## NaHg (space group R-3m), P = 4 GPa
LDA results
remark: doubtful: it includes the strain energy of another functional's geometry
enthalpy relative to the Pmma structure: 135.4 meV/atom

## LaHfNO2 (space group Imma), P = 2.5 GPa
r2SCAN results
enthalpy relative to the Pmma structure: -69.46 meV/atom